First-principles data

crystal; space group; theory; g(EF) [per eV per atom]
MnPd₅Al; #123; r2SCAN meta-GGA; 0.38
Y₃CBi; #127; r2SCAN meta-GGA; 0.61
Zr₆AlSn; #123; r2SCAN meta-GGA; 0.80
Ni₇Zn₂Ga₃; #69; r2SCAN meta-GGA; 0.42
RhPt₁₂Sb₃; #123; r2SCAN meta-GGA; 0.64
LaCuIn₂; #139; r2SCAN meta-GGA; 0.49
Sc2Ni5B4; C2; r2SCAN meta-GGA; 0.61
CaGa₂Sb₂; #166; r2SCAN+rVV10; 0.037
LaYAgGa; #216; r2SCAN meta-GGA; 0.64
Ca2Ni4SbAs3; P-4m2; r2SCAN meta-GGA; 0.57
Mg₂RhGa₆; #164; r2SCAN meta-GGA; 0.32
SrCu₂Au₄; #139; r2SCAN meta-GGA; 0.36